With DFT (PBEsol), we obtain for Lu1 Sn2 Zn1 (space group #129) a ρ_calc of 9.191 g/cc, an average nearest-neighbor distance ⟨dNN⟩ of 2.915 Å, a unit cell dimension a of 4.261 Å, a cell length c of 9.507 Å and a Lu-site bond length averaged over the 12 nearest neighbours of 3.149 Å.
With DFT (r2SCAN), we obtain for MoPt3Al2 (space group P4/mmm) a ρ_calc of 13.96 g/cc, an average nearest-neighbor distance ⟨dNN⟩ of 2.666 Å, a unit cell dimension a of 2.791 Å, a cell length c of 11.22 Å and a Pt-site bond distance averaged over the first neighbor shell of 2.826 Å.
With DFT (r2SCAN), we obtain for Cd5 O6 Zn1 (space group #157) a ρ_calc of 6.490 g/cc, an average nearest-neighbor distance ⟨dNN⟩ of 2.098 Å, a unit cell dimension a of 6.177 Å, a cell length c of 5.601 Å, a mean nearest-neighbour (NN) distance of zinc for a coordination number of 4 of 1.979 Å and a mean nearest-neighbour (NN) distance of cadmium for a coordination number of 4 of 2.197 Å.
With hybrid DFT (HSE06), we obtain for scheelite LuNbO4 (space group I41/a) a ρ_calc of 7.662 g/cc, an average nearest-neighbor distance ⟨dNN⟩ of 1.936 Å, a unit cell dimension a of 5.145 Å, a cell length c of 10.87 Å and a Lu-site bond length averaged over the 8 nearest neighbours of 2.327 Å.
With hybrid DFT (HSE06), we obtain for Hf1 Se2 (space group #62) a ρ_calc of 9.008 g/cc, an average nearest-neighbor distance ⟨dNN⟩ of 2.764 Å, a unit cell dimension a of 7.143 Å, a b lattice parameter of 4.012 Å, a cell length c of 8.656 Å and a Se-site bond distance averaged over the first neighbor shell of 2.781 Å. When Hf1 Se2 (P-3m1) is measured, the density is 7.46 g/cm³.
Calculations on As1 Bi2 Ga3 (space group #36) with DFT (r2SCAN) yield a ρ_calc of 6.784 g/cc, an average nearest-neighbor distance ⟨dNN⟩ of 2.560 Å, a unit cell dimension a of 4.309 Å, a b lattice parameter of 22.43 Å, a cell length c of 7.113 Å and a Bi-site bond length averaged over the 4 nearest neighbours of 2.730 Å.
Calculations on Mo1 W5 (space group #123) with DFT (r2SCAN) yield a ρ_calc of 17.71 g/cc, an average nearest-neighbor distance ⟨dNN⟩ of 2.741 Å, a unit cell dimension a of 3.166 Å, a cell length c of 9.499 Å and a W-site bond distance averaged over the first neighbor shell of 2.840 Å.
Calculations on Ga1 Zr3 (space group #221) with DFT (r2SCAN) yield a ρ_calc of 6.960 g/cc, an average nearest-neighbor distance ⟨dNN⟩ of 3.071 Å, a unit cell dimension a of 4.343 Å and a Ga-site bond length averaged over the 12 nearest neighbours of 3.071 Å.
With DFT (r2SCAN), we obtain for HgZn3Se3Te (space group P3m1) a ρ_calc of 6.120 g/cc, an average nearest-neighbor distance ⟨dNN⟩ of 2.509 Å, a unit cell dimension a of 4.163 Å, a cell length c of 13.76 Å and a Hg-site bond length averaged over the 4 nearest neighbours of 2.642 Å.
Calculations on As1 Co4 La2 Sb3 (space group #38) with DFT (r2SCAN) yield a ρ_calc of 8.054 g/cc, an average nearest-neighbor distance ⟨dNN⟩ of 2.574 Å, a unit cell dimension a of 6.100 Å, a b lattice parameter of 6.093 Å, a cell length c of 10.58 Å and a mean nearest-neighbour (NN) distance of arsenic for a coordination number of 4 of 2.317 Å.
Calculations on B2 Li2 S1 Se1 Te2 (space group #5) with DFT (r2SCAN) yield a ρ_calc of 4.274 g/cc, an average nearest-neighbor distance ⟨dNN⟩ of 2.181 Å, a unit cell dimension a of 10.65 Å, a b lattice parameter of 6.045 Å, a cell length c of 5.635 Å and a conventional unit-cell parameter β of 120.6 °.
Calculations on Fe9Sn2Si (space group Immm) with DFT (PBEsol) yield a ρ_calc of 8.737 g/cc, an average nearest-neighbor distance ⟨dNN⟩ of 2.429 Å, a unit cell dimension a of 4.056 Å, a b lattice parameter of 5.921 Å, a cell length c of 12.16 Å and a mean nearest-neighbour (NN) distance of tin for a coordination number of 8 of 2.575 Å.
With DFT (r2SCAN), we obtain for Ga1 Nb2 Ti1 (space group #131) a ρ_calc of 7.461 g/cc, an average nearest-neighbor distance ⟨dNN⟩ of 2.617 Å, a unit cell dimension a of 5.098 Å, a cell length c of 5.196 Å and a Ga-site bond length averaged over the 12 nearest neighbours of 2.868 Å.
Calculations on C3 Nb1 Ru1 W1 (space group #8) with DFT (r2SCAN) yield a ρ_calc of 10.90 g/cc, an average nearest-neighbor distance ⟨dNN⟩ of 2.168 Å, a unit cell dimension a of 7.579 Å, a b lattice parameter of 2.927 Å, a cell length c of 5.831 Å and a conventional unit-cell parameter β of 103.0 °.
With DFT (r2SCAN), we obtain for Al1 Si1 Ti1 (space group #153) a ρ_calc of 3.743 g/cc, an average nearest-neighbor distance ⟨dNN⟩ of 2.611 Å, a unit cell dimension a of 4.879 Å, a cell length c of 6.647 Å and a Ti-site bond length averaged over the 12 nearest neighbours of 2.827 Å.
With DFT (r2SCAN), we obtain for C2 Ge2 Ta1 V3 (space group #156) a ρ_calc of 8.435 g/cc, an average nearest-neighbor distance ⟨dNN⟩ of 2.201 Å, a unit cell dimension a of 3.070 Å, a cell length c of 12.13 Å and a Ge-site bond length averaged over the 12 nearest neighbours of 2.852 Å.
With DFT (r2SCAN), we obtain for LiSrAs (space group P4/nmm) a ρ_calc of 4.019 g/cc, an average nearest-neighbor distance ⟨dNN⟩ of 2.864 Å, a unit cell dimension a of 4.475 Å, a cell length c of 6.993 Å and an As-site bond length averaged over the 4 nearest neighbours of 2.710 Å.
With DFT (r2SCAN), we obtain for As1 N1 O1 (space group #145) a ρ_calc of 4.425 g/cc, an average nearest-neighbor distance ⟨dNN⟩ of 1.731 Å, a unit cell dimension a of 4.919 Å, a cell length c of 5.638 Å and an As-site bond length averaged over the 4 nearest neighbours of 1.741 Å.
With DFT (PBEsol), we obtain for Co5 Cr1 (space group #65) (remark: doubtful) a ρ_calc of 9.305 g/cc, an average nearest-neighbor distance ⟨dNN⟩ of 2.434 Å, a unit cell dimension a of 3.455 Å, a b lattice parameter of 10.35 Å, a cell length c of 3.461 Å and a Co-site bond length averaged over the 12 nearest neighbours of 2.443 Å.
With r2SCAN+D3(BJ), we obtain for Zr2SiPTe2 (space group P-4m2) a ρ_calc of 6.133 g/cc, an average nearest-neighbor distance ⟨dNN⟩ of 2.760 Å, a unit cell dimension a of 3.663 Å, a cell length c of 10.03 Å and a Zr-site bond length averaged over the 8 nearest neighbours of 2.845 Å.
With DFT (r2SCAN), we obtain for In2 N1 P1 (space group #156) a ρ_calc of 5.619 g/cc, an average nearest-neighbor distance ⟨dNN⟩ of 2.301 Å, a unit cell dimension a of 3.859 Å, a cell length c of 18.88 Å and a N-site bond length averaged over the 4 nearest neighbours of 2.258 Å.
With DFT (r2SCAN), we obtain for Ge1 H6 K2 O6 (space group #148) a ρ_calc of 2.887 g/cc, an average nearest-neighbor distance ⟨dNN⟩ of 1.256 Å, a unit cell dimension a of 6.390 Å, a cell length c of 12.34 Å and a Ge-site bond length averaged over the 6 nearest neighbours of 1.909 Å.
Calculations on Mo1 Ti1 Zr2 (space group #225) with DFT (r2SCAN) yield a ρ_calc of 7.010 g/cc, an average nearest-neighbor distance ⟨dNN⟩ of 2.928 Å, a unit cell dimension a of 6.762 Å and a Zr-site bond length averaged over the 8 nearest neighbours of 2.928 Å.
Calculations on ZnPb3O4 (space group Pmm2) with r2SCAN+rVV10 yield a ρ_calc of 8.342 g/cc, an average nearest-neighbor distance ⟨dNN⟩ of 2.150 Å, a unit cell dimension a of 3.903 Å, a b lattice parameter of 8.072 Å and a Pb-site bond length averaged over the 4 nearest neighbours of 2.321 Å.
Calculations on Al1 Ba2 O6 Ta1 (space group #225) with DFT (r2SCAN) yield a ρ_calc of 7.580 g/cc, an average nearest-neighbor distance ⟨dNN⟩ of 2.149 Å, a unit cell dimension a of 7.974 Å and a Ba-site bond length averaged over the 12 nearest neighbours of 2.819 Å.
Calculations on Mo2 Pt1 Ta1 (space group #40) with DFT (r2SCAN) yield a ρ_calc of 14.66 g/cc, an average nearest-neighbor distance ⟨dNN⟩ of 2.579 Å, a unit cell dimension a of 5.004 Å, a b lattice parameter of 7.173 Å, a cell length c of 7.167 Å and a Ta-site bond length averaged over the 14 nearest neighbours of 2.937 Å.
With DFT (r2SCAN), we obtain for Ag1 Cd1 Cu1 S2 Se2 Sn1 (space group #1) a ρ_calc of 5.309 g/cc, an average nearest-neighbor distance ⟨dNN⟩ of 2.414 Å, a unit cell dimension a of 5.716 Å, a b lattice parameter of 5.718 Å, a cell length c of 7.196 Å and a mean nearest-neighbour (NN) distance of selenium for a coordination number of 4 of 2.583 Å.
With DFT (r2SCAN), we obtain for As1 Mg1 Tl1 (space group #129) a ρ_calc of 6.583 g/cc, an average nearest-neighbor distance ⟨dNN⟩ of 2.871 Å, a unit cell dimension a of 4.581 Å and an As-site bond length averaged over the 9 nearest neighbours of 3.096 Å.
With DFT (r2SCAN), we obtain for La2 Ru4 Sn3 Zn1 (space group #115) a ρ_calc of 8.602 g/cc, an average nearest-neighbor distance ⟨dNN⟩ of 2.737 Å, a unit cell dimension a of 4.574 Å, a cell length c of 10.18 Å and a Sn-site bond distance averaged over the first neighbor shell of 2.612 Å.
With DFT (r2SCAN), we obtain for C4 Hf1 Nb1 Ti2 (space group #99) a ρ_calc of 7.795 g/cc, an average nearest-neighbor distance ⟨dNN⟩ of 2.158 Å, a unit cell dimension a of 3.159 Å, a cell length c of 8.860 Å and a Hf-site bond length averaged over the 6 nearest neighbours of 2.252 Å.
With DFT (PBEsol), we obtain for Mo3Si2 (space group P4/mbm) a ρ_calc of 8.121 g/cc, an average nearest-neighbor distance ⟨dNN⟩ of 2.506 Å, a unit cell dimension a of 6.573 Å, a cell length c of 3.256 Å and a Mo-site bond distance averaged over the first neighbor shell of 2.537 Å. Experiment gives Mo3Si2 (tetragonal, I4/mcm) a density of 8.08 g/cm³ (theoretical density).
With DFT (r2SCAN), we obtain for Cl6 In1 Na2 Sc1 (space group #146) a ρ_calc of 2.569 g/cc, an average nearest-neighbor distance ⟨dNN⟩ of 2.607 Å, a unit cell dimension a of 6.982 Å, a cell length c of 19.22 Å and a Cl-site bond distance averaged over the first neighbor shell of 2.732 Å.